Computed values

| compound | case | method | remark | mean energy of the third-lowest minority-spin V d level in the conduction band (above the valence band edge) [eV] | bottom of the third-lowest minority-spin V d level in the conduction band (above the valence band edge) [eV] | top of the third-lowest minority-spin V d level in the conduction band (above the valence band edge) [eV] | filling of the third-lowest minority-spin V d level in the conduction band [%] | share on V of the third-lowest minority-spin V d level in the conduction band [%] |
|---|---|---|---|---|---|---|---|---|
| SnO2 (P42/mnm) heavily doped with V to 1.1×10²¹ cm⁻³ (4.17% substitution of Sn) | periodic array of neutral dopants, at the undoped r2SCAN lattice, no spin-orbit coupling | HSE06 on r2SCAN geometries | not checked against measurements | 5.77 | 5.75 | 5.85 | 0.0 | 38 |